Calculated properties

ωB97M-V//ωB97X-D3(BJ) gives gaseous In(allyl) (name: (allyl)indium) (remark: a structure keeps a stray imaginary mode) an energy of the relaxed cation relative to the cation at the neutral geometry of -0.56 eV and a ΔE<sub>relax</sub> (anion, neutral geometry → anion geometry) of -0.04 eV.

ωB97M-V//ωB97X-D3(BJ) predicts that gaseous MoCl6 (name: molybdenum hexachloride) has a cation energy change on optimisation from the neutral molecule's geometry (cation isomerises) of -2.44 eV and a ΔE<sub>relax</sub> (anion, neutral geometry → anion geometry) of -0.23 eV.